Task: estimate the r²SCAN result for Li2ZnSnSe2S2 (Pc).
Answer: ρ_calc 3.77 g/cc, energy above the lowest-energy combination of other phases 2 meV per atom and energy of cohesion 3.36 eV per atom

Task: estimate the r2SCAN+rVV10 result for orthorhombic Cs2GeSb2 (Ibam).
Answer: ρ_calc 4.46 g/cc, energy above the lowest-energy combination of other phases 36 meV per atom and energy of cohesion 2.70 eV per atom

Task: estimate the r²SCAN result for UNi4As2 (P42/mnm).
Answer: ρ_calc 10.53 g/cc, energy above the lowest-energy combination of other phases 7 meV per atom, energy of cohesion 4.76 eV per atom and D(EF) 0.74 per eV per atom

Task: estimate the r²SCAN result for W2N3 (P63/mmc) (no spin).
Answer: ρ_calc 11.80 g/cc, energy of cohesion 6.24 eV per atom and D(EF) 0.371 per eV per atom